| Formula | Symmetry | Method | Remark | Formation energy referenced to the Pnma phases of SrZnO2 and BaZnO2 [meV/atom] |
|---|---|---|---|---|
| BaSrZn2O4 | Pmn2_1, orthorhombic | DFT (LDA) | doubtful: the reference from which the result counts may be unsound | 19.05 |